HISS gives a film with its surfaces parallel to the (010) planes of WNb (~11 Å thick ({100} of the parent cubic lattice), outermost W replaced by Re) a theoretical band gap of 0.00 eV.
SG4 predicts that the neutral v_Ag defect in GaAgPd2Sc4 [R-3m, No. 166] (32-atom supercell, elemental reference states) (remark: doubtful: it includes the strain energy of another functional's geometry) has a defect formation enthalpy ΔH_f of 1.13 eV.
r²SCAN gives the Al_Zn defect in Zn2La3Sr [P4/mmm, No. 123] (1 of 8 replaced) an a of 3.868 angstrom, a lattice parameter c of 13.32 angstrom, a mean distance between the dopant and its 13 nearest neighbours of 3.440 angstrom and a volume change per atom of 0.313 %.
HSE06 gives the (110) surface of Y2Sc3 [I4/mmm] (9.5 Å film) an electronic DOS in a window of about ±0.2 eV centered on the Fermi energy of 1.557 states/eV per atom.
r²SCAN gives a nanosheet of GaInSTe (remark: doubtful) an EA of 4.30 eV.
v2-sregTM predicts that SnInScF6 [P3, No. 143] has a theoretical minimum direct band gap of 3.404 eV.
optB86b-vdW gives the RhCa2 (111) surface [Fm-3m, No. 225] (thickness t = 3.9 Å) (remark: doubtful: it includes the strain energy of another functional's geometry) an E_surf of 0.69 J/m2.
HSE12 predicts that the Fe_Ni defect in Ni4Pt4Co [I4/mmm, No. 139] (1 of 12 replaced) has a maximum local spin moment of 3.623 μB.
HSE06 gives IrTa8 [I4/mmm, No. 139] a theoretical band gap of 0.00 eV.
PBEsol predicts that the (100) surface of Ca3Zn [Pnma] (3.9 Å film) has an E_surf of 0.60 J/m2.
optB88-vdW predicts that the Hf_Ti defect (site 4 of 4) in Ti8CN4 [P-4m2, No. 115] (1 of 16 replaced) has an electronic DOS in a window of about ±0.4 eV centered on the Fermi energy of 0.545 states/eV per atom.
r²SCAN gives the (010) surface of Cd2HgZn2S5 [Cm] (7.9 Å film) an ionisation energy of 6.17 eV.
r2SCAN+rVV10 gives the neutral v_Rh defect in Ga5Co4Rh [P4/mmm, No. 123] (40 atoms per supercell) an electronic DOS in a window of about ±0.4 eV centered on the Fermi energy of 0.451 states/eV per atom, an electron spin polarization in an energy window around E_F of 13.88 %, a total magnetization of the cell of 8.072 μB and a maximum local spin moment of 0.746 μB.
LDA predicts that MoV5 [P-3m1, No. 164] has an electronic DOS in a window of about ±0.4 eV centered on the Fermi energy of 1.408 states/eV per atom.
HSE06 gives the La_Sr defect in IrSr3LiO6 [R-3c, No. 167] (1 of 12 replaced) (remark: doubtful: the cells may differ in a second way, such as a distortion that only some of them made, so their differences needn't come from the stated change) an electronic DOS in a window of about ±0.4 eV centered on the Fermi energy of 0.064 states/eV per atom and an electron spin polarization in an energy window around E_F of -99.97 %.
PET-OMat-S (machine-learned potential) predicts that Sn substituting for Y in Y2Ru2O7 [Fd-3m] (1 in 8) has a substitution energy E_sub of 5.64 eV.
SG4 predicts that the (110) surface of Y3PdZn2 [P4/mmm] (7.5 Å film) (remark: doubtful) has an electronic DOS in a window of about ±0.2 eV centered on the Fermi energy of 0.962 states/eV per atom.
TASK predicts that the VCsO3 (010) surface [Pbcm, No. 57] (thickness t = 6.1 Å) has an EA of 2.32 eV.
PBEsol gives As substituting for S in NaBaAgSnS4 [I-4] (6.25% As) a total magnetization of the cell of 0.999 μB and a maximum local spin moment of 0.215 μB.
r²SCAN gives Ni2PdCoSi4 [Pm, No. 6] a formation energy of -0.46 eV per atom.
HSE06 predicts that Ta2HfSiGe [Pmc21, No. 26] has an electronic DOS in a window of about ±0.4 eV centered on the Fermi energy of 0.226 states/eV per atom and an enthalpy of mixing ΔH_mix from the P4/mbm end members HfTa2Si2 and HfTa2Ge2 of 1.370 meV per atom.
SG4 predicts that Be4Si3CN8 [C2, No. 5] has a hole effective mass (harmonic mean over directions) of 0.708 m0 and an enthalpy of mixing ΔH_mix from the I-42d end members BeCN2 and BeSiN2 of 64.89 meV per atom.
HSE06 predicts that Ag4NiSc5 [P4/mmm, No. 123] has an electronic DOS in a window of about ±0.2 eV centered on the Fermi energy of 0.586 states/eV per atom.
HSE06 predicts that CdCuAgSiTe4 [I-4, No. 82] has a theoretical largest gap near E_F of 1.187 eV and a theoretical highest occupied to lowest unoccupied eigenvalue gap of 1.187 eV.